Relaxed structures from a DFT study of the gas-phase insertion Ru(CH3)Cp(CO)2 + SiCl2 → Ru(SiCl2CH3)Cp(CO)2

They can include metastable forms and fragments. Learned potentials proposed many of the starting structures.

A free molecule (8 C, 2 Cl, 8 H, 2 O, 1 Ru and 1 Si atoms, singlet), relaxed in ωB97X-D3(BJ):
22
pbc="F F F"
Ru -0.446 0.296 -0.368
C 3.094 -0.411 -0.693
H 3.32 0.65 -0.881
H 3.959 -0.871 -0.193
H 2.939 -0.915 -1.66
Si 1.577 -0.571 0.369
Cl 1.397 -2.611 0.764
Cl 2.103 0.267 2.205
C -1.991 -1.075 0.475
H -2.02 -2.142 0.259
C -1.294 -0.465 1.56
H -0.69 -0.983 2.303
C -1.505 0.943 1.486
H -1.1 1.682 2.175
C -2.385 1.2 0.376
H -2.748 2.178 0.063
C -2.682 -0.038 -0.244
H -3.315 -0.181 -1.119
C 0.53 1.83 -0.813
O 1.117 2.782 -1.063
C -0.044 -0.523 -2.003
O 0.184 -1.043 -2.998

The reactants' complex (8 C, 2 Cl, 8 H, 2 O, 1 Ru and 1 Si atoms, singlet), relaxed in ωB97X-D3(BJ):
22
pbc="F F F"
Ru -0.071 -0.179 -0.146
C -2.019 -1.03 -0.391
H -2.154 -1.814 0.369
H -2.78 -0.25 -0.238
H -2.189 -1.48 -1.379
C -0.291 1.515 1.319
H -0.833 2.434 1.103
C 1.11 1.29 1.094
H 1.809 2.012 0.677
C 1.414 -0.031 1.524
H 2.393 -0.505 1.467
C 0.208 -0.631 2.018
H 0.11 -1.633 2.434
C -0.83 0.342 1.911
H -1.873 0.191 2.186
C 0.465 -1.794 -0.944
O 0.756 -2.815 -1.36
C -0.593 0.684 -1.745
O -1.026 1.198 -2.664
Cl 1.891 -0.369 -3.543
Si 2.417 0.402 -1.65
Cl 2.087 2.464 -2.043
